First-principles data

[r2SCAN] amorphous In-Ga-Zn oxide (In:Ga:Zn = 3:1:2), O atom (bonded to 1 In, 1 Ga and 1 Zn; 3.91 Å from the defect) at interstitial H (charge -1; as a hydroxyl; nearest metals Ga at 2.3 Å, Zn at 2.6 Å, In at 2.7 Å, Ga at 2.8 Å and In at 2.8 Å) (remark: such values missed their lab check; a learned potential made the glass; it may ionize in a larger cell; metals trap two of the electrons, and in HSE06 such forms are almost never as stable as charge +1): quadrupole coupling C_Q of ¹⁷O = -3.46 MHz, field-gradient asymmetry η = 0.88
[HSE06 on r2SCAN geometries] amorphous In-Ga-Zn oxide (In:Ga:Zn = 1:2:1), O atom (bonded to 1 In, 2 Ga and 1 Zn; 2.79 Å from the defect) at an O vacancy holding one H (charge +1; as H on metal; the missing O was bonded to 1 In and 2 Ga; nearest metals Ga at 1.8 Å, In at 2.3 Å, Zn at 2.8 Å, Zn at 2.8 Å and Zn at 3.1 Å) (remark: such values missed their lab check; a learned potential made the glass): quadrupole coupling C_Q of ¹⁷O = 2.48 MHz